Calculations on Ba2Ag3Ge (space group Pmm2, #25) with r2SCAN meta-GGA yield a 4p orbital population per Ge atom (occupied states) of 3.8 and a centre of gravity of the occupied Ge 4p states with respect to the Fermi energy of -1.59 eV.

With r2SCAN+U, we obtain for Cu2FeF9 (space group P-3m1) a bulk modulus K of 116 GPa.